DFT results

Q: What does r2SCAN+rVV10 give for the (401) facet of Pd2PrSn4 (Cmcm)?
A: The work function φ is 4.09 eV.